Computed values

formula; space group; system; method; computed band gap [eV]
Pd₂AuZn; Fm3̄m; (110) facet, 6.6 Å thick layer; HSE06; 0.0